First-principles data

r2SCAN with HSE06 band edges run on Cu2O (space group Pn-3m), interstitial N, in the growth that favours it most, with chemical potentials relative to the elements of -1.03 eV for N (remark: a lower state may be missing; the defect may not keep this charge in a larger cell; not checked against measurements) finished: ΔE_f(q = +2) with the Fermi energy at the VBM = 3.95 eV
DD-RSH-CAM run on tetragonal perovskite BaTiO₃, point defect Sc_Ba (remark: the perfect host is probably unstable at 0 K; less sure for a partly filled d or f shell; this method missed its lab check) finished: (+/0) level relative to the valence band maximum = 3.68 eV, (+/0) level's depth below the conduction band minimum = 0.64 eV
rev-vdW-DF2 run on Rh(cod)Cp adsorbed on Rh(111) precovered with 7.6 CO per nm², 1.57 nm² cell, cod: 1,5-cyclooctadiene (remark: this method missed its lab check on clean surfaces) finished: formation energy (against Rh(cod)Cp(g)) = -2.49 eV, change in adsorption energy relative to the clean surface (positive = weaker binding) = -0.94 eV
r2SCAN-D4//ωB97X-D3(BJ) run on the gas-phase reaction Ru(cyclo[CHCHCHCHN])(EtCp) + SiF(OSiH3)3 → Ru(cyclo[CHCHCHCHN])F + Si(OSiH3)3(cyclo[C(CH2CH3)CHCHCHCH]), second reactant: a molecular model of a fluoride; surface modeled: silica (remark: not checked against measurements; the saddle lies below the separated products) finished: H(TS) − H(separated reactants) at 298 K on the singlet (S = 0) surface = 260.7 kJ/mol
HSE06-D3(BJ)//r2SCAN+rVV10 run on otherwise unpassivated InN(101̄0) surface, reaction GaCl3(g) + NH2* → NH(GaCl2)* + HCl(g) (exchange with a surface group; the two bonds swap partners) at a surface In atom, H bonded to a neighbouring N, A = 1.61 nm² per cell (remark: not checked against measurements; a lower path may exist; no saddle was found; the surface rearranged as it relaxed) finished: ΔE‡ (from the adsorbed state) = 3.98 eV
r2SCAN on HSE06 geometries run on β-Ga₂O₃, Ca_Ga–Be_Ga center, charge -1, spin 1/2, on the Ga site with 4 O at a mean 1.84 Å and the Ga site with 6 O at a mean 2.00 Å, about C1 symmetry, nucleus: Be with 4 O at 1.63 to 1.73 Å, part of the defect, 1.73 Å from the atom with the most spin finished: ⁹Be Fermi contact parameter = 4.17 MHz, dipolar hyperfine coupling constant T of ⁹Be (A∥ = a_iso + 2T) = -1.20 MHz, e²qQ/h (⁹Be) = 0.63 MHz, N↑ − N↓ in the atom's Voronoi cell = -0.009 electrons
DD-r2SCAN run on GaN, v_Ga–Mg_Ga center, total magnetic moment 3 μB for q = -1 and 2 μB for q = -2 (remark: the spin is unsure; the pair isn't bound at some charges; such values missed their lab check) finished: PL FWHM (0 K, electron capture, initial charge -1) = 0.39 eV, photoluminescence linewidth at 0 K for recombination of a valence-band hole with the defect in charge state -2 = 0.33 eV
DFT-HSE06 run on alpha-quartz SiO₂, point defect Hg_Si, charge +1, spin 3/2, about C1 symmetry, nucleus: Si with 4 O at 1.59 to 1.69 Å, 3.96 Å from the atom with the most spin (remark: a lower, rearranged state exists; the ground state is unsure; the isotropic part lacks core polarization) finished: ²⁹Si isotropic hyperfine coupling constant = 9.54 MHz, ²⁹Si anisotropic hyperfine parameter b (with A∥ = a + 2b) = -0.29 MHz